First-principles data

crystal & space group & system & functional & remark & result \\
\hline
Mg0.75Cd0.25SiAs2 & I-42d, #122 & random alloy & HSE & - & gaps to the conduction edge at other points (near k = (0.13, 0, 1)) 2.07 eV \\
erbium dialuminide & Fd-3m, #227 & (110) surface plane, top layer a half layer of Al, then ErAl & r²SCAN & - & surface energy 1.48 J/m2 \\
Sr2IrN2 & I4/mmm & (110) surface, ending in Sr2IrN2 over Sr2IrN2 & r²SCAN & - & work function 2.64 eV \\
HfZr3Ga2 & Fmm2, #42 & (010) surface plane, top layer HfZr, then Zr & r²SCAN & - & work function 3.45 eV \\
LaPdAl4 & Cmcm & (010) surface, ending in half a plane of Al over Al & r²SCAN & - & work function 4.00 eV \\
TaV2C & Cmcm & (100) surface, ending in TaV2C over TaV2C & r²SCAN & - & work function 3.68 eV \\
Ca2Zr3O8 & C2/m & interstitial Ca & r2SCAN with HSE06 band edges & further charges may be stable & transition level above valence band (+2/+1) 4.46 eV; transition level below conduction band (+2/+1) 0.93 eV \\
Ge3O4 & P42/mbc, #135 & - & r2SCAN with HSE06 band edges & - & p type limit above valence band 0.33 eV; n type limit below conduction band 1.20 eV \\
hafnium triselenide & P21/m, #11 & point defect P_Se, Wyck. 2e, frac. coords [0.61, 0.25, 0.83] & r2SCAN+rVV10 with HSE06 band edges & - & unpaired electrons (charge 0) 1; unpaired electrons (charge -1) 0.00 \\
monoclinic zirconium dioxide & - & Sc_Zr-Ga_Zr complex & r²SCAN & - & binding energy (positive if they attract) (Ga_Zr(-1) + Sc_Zr(-1) → Ga_Zr–Sc_Zr(-2)) -0.10 eV \\
zinc thioaluminate & Fd-3m, #227 & point defect Li_Zn, under the most favorable growth conditions for the defect & r2SCAN with HSE06 band edges & - & formation energy with Fermi level at valence band top (charge +1) 0.76 eV; formation energy with Fermi level at valence band top (charge -1) 1.70 eV \\
Hf2Fe12P7 & P-6, #174 & (11-20) surface plane, top layer P, then Fe & r²SCAN & - & work function 4.00 eV \\
Na2Cu4S3 & C2/m, #12 & point defect Na_Cu, 4i site, fractional coordinates 0.47, 0, 0.87, growth regime where this defect forms most readily & r2SCAN with HSE06 band edges & - & formation energy with Fermi level at valence band top (charge 0) 1.08 eV; formation energy with Fermi level at valence band top (charge -2) 3.04 eV \\
GaAl7O12 & R-3, #148 & point defect Va_O, site (0.0, 0.16, 0.25), multiplicity 18, Wyckoff letter f & r2SCAN with HSE06 band edges & further charges may be stable & zero phonon line (electron capture at charge +2) 3.96 eV; relaxation energy (electron capture at charge +2) 1.53 eV; mean phonon energy (electron capture at charge +2) 70 meV; lower bound on the Huang Rhys factor (electron capture at charge +2) 21.9; classical barrier to nonradiative capture (electron capture at charge +2) 0.96 eV; emission peak if radiative (electron capture at charge +2) 2.43 eV \\
hexagonal lanthana & - & Sr_La-Si_La complex & HSE & shallow levels aren't counted & lowest stable charge -2 e \\
monoclinic hafnia & - & tin diffusing interstitially, +4 charge state & HSE & - & migration barrier (within the (-1 0 2) plane) 2.49 eV \\